{"compound": "Zr₄InN₂", "space_group": "Cmcm, No. 63", "method": "DFT (r2SCAN)", "unscreened Drude plasma energy [eV]": 3.25, "smallest principal value of unscreened ħω_p [eV]": 2.35, "energy of the lowest plasmon mode [eV]": 15.44, "solar absorptance at zero transmittance [%]": 46, "visible light transmission (VLT) through a 10 nm film [%]": 29, "hyperbolic bandwidth [eV]": 0.00}